| compound | symmetry | theory | result |
|---|---|---|---|
| O3PdSr | C2221, no. 20 | r2SCAN meta-GGA | 4d-projected electron count per Pd site in the occupied bands 7.9; Pd 4d-band center vs. VBM (occupied states) -3.83 eV; 2p-projected electron count per O site in the occupied bands 5.0; O 2p-band center vs. VBM (occupied states) -2.56 eV |
| CrGaO6V | P42nm, no. 102 | r²SCAN+U | 3d-projected electron count per V site in the occupied bands 2.8; V 3d-band center vs. VBM (occupied states) -4.44 eV; 2p-projected electron count per O site in the occupied bands 4.8; O 2p-band center vs. VBM (occupied states) -3.41 eV |
| IrLa2Pt | P21/m, no. 11 | r2SCAN meta-GGA | 5d-projected electron count per Pt site in the occupied bands 9.0; occupied Pt 5d band center relative to the Fermi level -3.36 eV |
| BaP4Te2 | Pnma, no. 62 | r²SCAN+rVV10 | 5p-projected electron count per Te site in the occupied bands 4.6; Te 5p-band center vs. VBM (occupied states) -1.88 eV |
| Li2Ba3I8 | C2/m | r²SCAN+rVV10 | 5p-projected electron count per Ba site in the occupied bands 6.0; Ba 5p-band center vs. VBM (occupied states) -12.36 eV; 5p-projected electron count per I site in the occupied bands 5.7; I 5p-band center vs. VBM (occupied states) -1.23 eV |
| BiO14P5 | Pnma, no. 62 | r2SCAN meta-GGA | 2p-projected electron count per O site in the occupied bands 5.0; O 2p-band center vs. VBM (occupied states) -2.93 eV |
| CrH6Lu2 | Fm-3m, no. 225 | r2SCAN meta-GGA | 1s-projected electron count per H site in the occupied bands 1.1; H 1s-band center vs. VBM (occupied states) -4.99 eV |
| MgP3Rh4Sr2 | P-4m2, no. 115 | r2SCAN meta-GGA | 4d-projected electron count per Rh site in the occupied bands 8.6; occupied Rh 4d band center relative to the Fermi level -2.81 eV; 3p-projected electron count per P site in the occupied bands 3.8; occupied P 3p band center relative to the Fermi level -4.29 eV |
| HfNa6O5 | I4mm, no. 107 | r2SCAN meta-GGA | 5d-projected electron count per Hf site in the occupied bands 1.9; Hf 5d-band center vs. VBM (occupied states) -2.43 eV; 2p-projected electron count per O site in the occupied bands 5.2; O 2p-band center vs. VBM (occupied states) -1.48 eV |
| Br4Cl2CrRb2 | Cmme, no. 67 | r²SCAN+U+rVV10 | 3p-projected electron count per Cl site in the occupied bands 5.6; Cl 3p-band center vs. VBM (occupied states) -1.72 eV |
| Ru3Sn2S2 | R-3m | r2SCAN meta-GGA | 3p-projected electron count per S site in the occupied bands 4.3; occupied S 3p band center relative to the Fermi level -4.36 eV |
| Ge5SbY8 | I-4, no. 82 | r2SCAN meta-GGA | 5s-projected electron count per Sb site in the occupied bands 1.5; occupied Sb 5s band center relative to the Fermi level -10.07 eV; 5p-projected electron count per Sb site in the occupied bands 3.8; occupied Sb 5p band center relative to the Fermi level -3.23 eV |
| C14H10N2O | P21, no. 4 | r²SCAN+rVV10 | 2p-projected electron count per N site in the occupied bands 3.5; N 2p-band center vs. VBM (occupied states) -3.71 eV |
| BiO6RhSr | P-31c, no. 163 | r2SCAN meta-GGA | 2p-projected electron count per O site in the occupied bands 4.9; occupied O 2p band center relative to the Fermi level -2.94 eV |
| Ba4O8RhSb | Cmmm, no. 65 | r2SCAN meta-GGA | 5p-projected electron count per Sb site in the occupied bands 1.0; Sb 5p-band center vs. VBM (occupied states) -6.09 eV; 2p-projected electron count per O site in the occupied bands 5.2; O 2p-band center vs. VBM (occupied states) -3.12 eV |
| Ba6Br3CuPt2 | C2/m, no. 12 | r²SCAN+rVV10 | 5p-projected electron count per Ba site in the occupied bands 6.0; occupied Ba 5p band center relative to the Fermi level -14.30 eV; 5d-projected electron count per Pt site in the occupied bands 9.5; occupied Pt 5d band center relative to the Fermi level -3.05 eV; 3d-projected electron count per Cu site in the occupied bands 9.9; occupied Cu 3d band center relative to the Fermi level -2.99 eV |
| Br6Rb2U | Fm-3m, no. 225 | r²SCAN+U | 4p-projected electron count per Rb site in the occupied bands 6.0; Rb 4p-band center vs. VBM (occupied states) -10.40 eV; 6d-projected electron count per U site in the occupied bands 2.3; 5f-projected electron count per U site in the occupied bands 2.8; U 5f-band center vs. VBM (occupied states) -0.76 eV; 4p-projected electron count per Br site in the occupied bands 5.4 |
| Cu3SiY2 | Fmmm, no. 69 | r2SCAN meta-GGA | 4d-projected electron count per Y site in the occupied bands 2.2; occupied Y 4d band center relative to the Fermi level -2.39 eV; 3d-projected electron count per Cu site in the occupied bands 9.7; occupied Cu 3d band center relative to the Fermi level -3.29 eV; 3p-projected electron count per Si site in the occupied bands 3.4; occupied Si 3p band center relative to the Fermi level -2.69 eV |
| C18H24Cl2N4O2 | P-1, no. 2 | r²SCAN+rVV10 | 2p-projected electron count per N site in the occupied bands 3.7; N 2p-band center vs. VBM (occupied states) -6.29 eV; 3p-projected electron count per Cl site in the occupied bands 5.7; Cl 3p-band center vs. VBM (occupied states) -0.78 eV |
| BeCsTe3V | P21/m, no. 11 | r²SCAN+rVV10 | 5p-projected electron count per Te site in the occupied bands 4.6; Te 5p-band center vs. VBM (occupied states) -2.59 eV |
| Ba3CaGe2O6 | P-3m1, no. 164 | r2SCAN meta-GGA | 2p-projected electron count per O site in the occupied bands 5.2; O 2p-band center vs. VBM (occupied states) -2.88 eV |
| Ga4Pd3Y | P4/mmm, no. 123 | r2SCAN meta-GGA | 4p-projected electron count per Ga site in the occupied bands 2.1; occupied Ga 4p band center relative to the Fermi level -3.50 eV |
| Co2Fe5 | C2/m, no. 12 | r2SCAN meta-GGA | 3d-projected electron count per Fe site in the occupied bands 6.8; occupied Fe 3d band center relative to the Fermi level -2.59 eV; 3d-projected electron count per Co site in the occupied bands 7.7; occupied Co 3d band center relative to the Fermi level -2.82 eV |
| Al4Mn5V | P4/mmm, no. 123 | r2SCAN meta-GGA | 3d-projected electron count per V site in the occupied bands 3.9; occupied V 3d band center relative to the Fermi level -2.10 eV; 3d-projected electron count per Mn site in the occupied bands 5.8; occupied Mn 3d band center relative to the Fermi level -2.90 eV; 3p-projected electron count per Al site in the occupied bands 2.5; occupied Al 3p band center relative to the Fermi level -3.90 eV |